Simulation summary

Ca3Cd2In (Cmmm) | DFT-r2SCAN | 400–700 nm absorption cross section per volume of a sphere in water in the small-particle limit: 28 μm²/μm³ | 700–1350 nm absorption cross section per volume of a sphere in water in the small-particle limit: 8.6 μm²/μm³